Calculated properties

Crystal	Symmetry	System	Method	Remark	Result
amorphous multicomponent oxide with In, Ga and Zn cations in a mole ratio of 2:1:1	-	Zn atom (bonded to 4 O; 3.30 Å from the defect) at an O vacancy holding two H (charge 0; as two H on metals; the missing O was bonded to 1 In, 1 Ga and 2 Zn; nearest metals In at 1.9 Å, Ga at 2.0 Å, Zn at 2.1 Å, Zn at 2.2 Å and Zn at 3.6 Å)	LAK on r²SCAN geometries	such values missed their lab check; a learned potential made the glass	QCC C_Q for Zn-67 18.0 MHz
an O vacancy near the interface of amorphous HfO2 on amorphous InGaZn4O7	-	0.8 Å into the amorphous HfO2 from interface 2, total charge 0, reaction: the O vacancy + H2 → 2 H on its cations	HISS + transition-state theory with a kT/h prefactor	one path at one site in one model; may include a change elsewhere in the stack; not checked against measurements	zero-point-corrected log10 of the reverse reaction rate in s⁻¹ at 125 °C -7.0; zero-point-corrected log10 of the reverse reaction rate in s⁻¹ at 400 °C 1.4
ligand-exchange pathway from Al(CH3)2Cl + Al(C2H5)3 to Al(C2H5)(CH3)Cl + Al(C2H5)2(CH3) in the gas phase	-	-	PBE0-D3(BJ)//ωB97X-D3(BJ)	not checked against measurements	ΔHr(T = 298 K) -0.9 kJ mol⁻¹
an O vacancy with added N near the interface of amorphous SiO2 on amorphous InGaZnO4	-	2.2 Å into the amorphous InGaZnO4 from interface 1	HSE06	one site in one model; a lower structure may be missing; includes a wider rearrangement of the stack; not checked against measurements	nitrogen binding energy (positive when bound, relative to the free atom) for a charge-conserving reaction at q = +2 2.50 eV
wurtzite AlN	P63mc	Zr on Al's site next to a vacancy of N, in its lowest form at each charge	HSE06	not checked against measurements	trace of the relaxation volume tensor for q = +1, EF at the VBM 5.6 Å³; relaxation volume ΔV_rel of the +1 charge state, Fermi energy at the conduction band edge 12.6 Å³; change in formation energy per unit tensile biaxial strain in the (001) plane for charge state +1 with the Fermi level at the valence band maximum -39 meV/%; lowest slope of formation energy vs. tensile strain among defect orientations, uniaxial stress along [100], charge +1, Fermi level at the valence band maximum -27 meV/%; strain coefficient of the formation energy (tension positive) for uniaxial loading along [100] with free lateral relaxation, most positive over orientations, charge +1, Fermi level at EV 11 meV/%
F on O's site in amorphous In-Ga oxide (In:Ga = 1:5)	-	at an O site originally bonded to Ga at 1.87 Å, Ga at 1.91 Å, Ga at 1.92 Å	HSE06 (relaxed in HSE06)	a learned potential made the glass; not checked against measurements; one site in one model; includes a lasting rearrangement of the glass	transition level (+/−) below Ec -0.73 eV
ruthenium monosilicide (RuSi)	No. 221	off-stoichiometric, +0.2 at.% Ru	r²SCAN + dilute-defect thermodynamics	this method missed its lab check on diffusion in compounds	Q_eff (E_f + Em) for diffusion via Ru vacancies at 300 °C 5.13 eV; Q_eff (E_f + Em) for diffusion via Si vacancies at 300 °C 1.95 eV; Q_eff (300 °C, Ru antisite-vacancy pair, formation + migration) 5.63 eV; effective diffusion activation energy at 300 °C, divacancy mechanism, including formation and migration terms 3.82 eV
otherwise hydrogen-covered 4H-SiC(11-20)	-	reaction BH2* → BH* + H* (decomposition of an adsorbed fragment; the group's H moves to a surface C atom that is bonded to its site) at two bonded surface atoms (Si-BH2 and bare C), in-plane supercell area 1.07 nm²	transition-state theory on ωB97M-V//r²SCAN+rVV10	r2SCAN+rVV10 missed its lab check on barriers; other bonds change too; the surface rearranged as it relaxed	log10[k(1100 °C)/s⁻¹], starting from the first state of the path 5.8; log10[k(1350 °C)/s⁻¹], starting from the first state of the path 6.9; log10[k(1600 °C)/s⁻¹], starting from the first state of the path 7.8